Calculated properties

crystal	case	functional	remark	quadrupole coupling eQVzz/h of ¹⁷O [MHz]	net spin on the atom (in its Voronoi cell) [electrons]
ferroelectric orthorhombic HfO2	Si–Mg defect pair (Si(Hf)–Mg(Hf)), charge -3, spin 1/2, about C1 symmetry, nucleus: O with 3 Hf at 2.07 to 2.14 Å, 2.72 Å from the atom with the most spin	r²SCAN on HSE06 geometries	the electron may be partly the host's own	-1.39	0.043